First-principles data

| compound | case | theory | remark | Hirshfeld atomic charge of nickel in product 1 [e] |
|---|---|---|---|---|
| the gas-phase abstraction Ni(Me-amd)2 + CH3 → Ni(CH3NC(CH3)NCH2)(Me-amd) + CH4 | Me-amd: N,N'-dimethylacetamidinate | ωB97X-D3(BJ) | spin-contaminated | 0.20 |